Simulation summary

2-atom Ti cluster on H-covered Si(100)-(2×1), each dimer atom bearing one H, putative ground state, reactive adsorption included by HSE06+D3(BJ)//r2SCAN+rVV10 (remark: the same calculation in r2SCAN+rVV10 missed its lab check; an atom lies within the surface; includes the cost of raising sunken adatoms to the surface; it reacts with the surface, and a lower structure may well be missing) => energy gain per atom on clustering of isolated adatoms (positive if clustering is favorable) 0.70 eV
W(110)-supported Mo6 cluster, putative global minimum, unreacted with the surface by PBEsol (remark: the same calculation in r2SCAN+rVV10 missed its lab check) => energy gain per atom on clustering of isolated adatoms (positive if clustering is favorable) 0.44 eV, dissociation energy for loss of one atom as an isolated adatom 0.83 eV, per-atom energy with the bulk metal as zero 0.47 eV, E_b/n relative to isolated gas-phase atoms (positive = bound) 6.65 eV, E_4 + E_2 − E_N (adsorbed clusters, N the total number of atoms) 0.89 eV, E_3 + E_3 − E_N (adsorbed clusters, N the total number of atoms) 1.29 eV